MACE-MPA-0+D3(BJ) (machine-learned potential) run on trirutile-type magnesium tantalate, +1.6% axial strain along [110] at fixed cross-section finished: lowest optical phonon at the zone centre (negative if imaginary) = 11.22 cm⁻¹
optB88-vdW run on HfCuSi2 [P4/nmm], +2.4% biaxial strain in the (001) plane, other dimensions held finished: density of states within about 0.2 eV of the Fermi level = 0.421 states/eV per atom